ordered K0.5Li0.5BiAlTaO6 in I4mm
functional: PBEsol
remark: doubtful: it includes the strain energy of another functional's geometry
mixing enthalpy with respect to P4mm KBiAlTaO6 and P4mm LiBiAlTaO6: 0.564 meV/atom